Computed values

formula	symmetry	case	functional	remark	result
Cu2 La1 Mg1	Fm3̄m	(111)-plane biaxial strain: +1.2%	optB88-vdW	without LO-TO splitting	highest phonon wavenumber at q = 0 (without LO–TO splitting) 229 cm^-1
F6 Fe1 V1	Fm3̄m	in the unit cell of FeNbF₆	DFT-r2SCAN	doubtful: the cells may be in different spin or electronic states, so their differences needn't come from the stated change	average DOS within approximately ±0.2 eV of the Fermi level 1.506 states/eV per atom; spin polarization near the Fermi level 35.66 %